Relaxed structures from a DFT study of the gas-phase oxidative addition Ru(cod)(CO)2 + SiH4 → RuH(SiH3)(cod)(CO)2; cod: 1,5-cyclooctadiene

They can include metastable forms and fragments. Learned potentials proposed many of the starting structures.

A free molecule (10 C, 16 H, 2 O, 1 Ru and 1 Si atoms, singlet), relaxed in ωB97X-D3(BJ):
30
pbc="F F F"
Ru 0.213 -0.747 -1.022
C 1.467 -0.345 0.836
H 2.405 -0.888 0.694
C 1.34 0.851 0.133
H 2.189 1.153 -0.483
C 0.414 1.976 0.553
H 0.404 2.725 -0.252
H 0.849 2.488 1.432
C -1.024 1.522 0.846
H -1.163 1.347 1.924
H -1.715 2.338 0.587
C -1.463 0.269 0.091
H -2.269 0.423 -0.633
C -1.327 -1.021 0.611
H -2.037 -1.778 0.263
C -0.642 -1.353 1.923
H -1.322 -1.125 2.765
H -0.482 -2.442 1.953
C 0.707 -0.641 2.125
H 0.563 0.306 2.668
H 1.345 -1.26 2.773
C 0.786 -2.551 -0.604
O 1.153 -3.615 -0.419
C -0.949 -1.3 -2.389
O -1.688 -1.648 -3.191
H 1.481 -0.768 -2.016
Si 0.203 1.167 -2.507
H 1.446 1.991 -2.479
H 0.024 0.792 -3.941
H -0.91 2.134 -2.241
